First-principles data

| Compound | Space group | System | Method | Result |
|---|---|---|---|---|
| yttrium niobate | P-4m2 | - | DFT-PBE | hole effective mass m_h* harmonically averaged over directions 1.387 m₀ |
| TaZrN2 | P-6m2 | pressurized to 2 GPa | DFT-PBEsol | mean atomic volume 11.0 Å3/atom |